First-principles data

| compound | symmetry | theory | proportion of the positive part of the thermal expansion coefficient α at 300 K cancelled by phonons with Grüneisen parameter γ < 0, from r2SCAN with a Hubbard U correction [%] |
|---|---|---|---|
| Ca2MnF6 | P-3m1, no. 164 | r2SCAN+U | 0.00 |